DFT results

RPBE predicts that the Σ17 (410)[001] symmetric tilt grain boundary in fluorite NiSi2 (remark: not checked against measurements; a lower structure may exist) has an E$_{GB}$ of 0.923 J m⁻².
RPBE gives the asymmetric 73° grain boundary (1 0 -1)/(2 -1 -9) in D023 Al3Zr (remark: not checked against measurements) an E$_{GB}$ of 1.04 J m⁻².
r²SCAN gives the Σ25 (534)[11-2] symmetric tilt grain boundary in CsCl-type NiAl (remark: not checked against measurements) an E$_{GB}$ of 1.181 J m⁻² and an excess volume divided by interface area, δV of 0.29 Å.
RPBE predicts that the Σ29 (520)[001] symmetric tilt grain boundary in CsCl-type IrAl (remark: not checked against measurements) has an E$_{GB}$ of 1.279 J m⁻².